DFT results

Calculations on Cu3CrS4 in P-43m with HSE yield a calculated gap of one spin of 2.82 eV.
Calculations on orthorhombic As2Ba5OS in No. 36 with r2SCAN+rVV10 yield a hole mass (along a) of 0.18 m_e, a hole mass (along c) of 0.88 m_e and a hole mass (along b) of 1.4 m_e.
Calculations on orthorhombic H8SrY2 in No. 71 with r²SCAN yield a mean electron effective mass of 1.10 m_e.
Calculations on BiRuSe in P21/c with r²SCAN yield a r2SCAN gap without the coupling of 0.50 eV.